Calculated properties

compound, symmetry, case, functional, "calculated direct gap E_g,dir [eV]", lab value
BeCN2, I-4m2, at 2.5 GPa, GW (G0W0@HSE06), 6.777, -
Al2Se5, I4/m, "+2% uniaxial strain along [100], other dimensions held", GW (G0W0@HSE06), 2.920, -
K2O8PbSe2, R-3m, -, WC+SOC, 3.877, -
zinc silicon nitride, R3m, "-1.5% biaxial strain in the (10-10) plane, other dimensions held", HSE06+D3(BJ), 2.204, -
AlInP2, I-42d, +3% biaxial strain in the (001) plane, r2SCAN, 1.661, "Al0.5In0.5P (alloy, F-43m): smallest direct gap = 2.61 eV (film, 6e+17 carriers per cm³, p-type cladding layer in laser structure, photoreflectance)"
ZrAs2O6F2, P-3m1, at 4 GPa, HSE06+D3, 5.702, -
Ga7PAs4Sb2, R3m, -, r2SCAN0+SOC, 1.012, -
AlIn3N4, P-43m, +1% biaxial strain in the (001) plane, PBE0, 2.128, -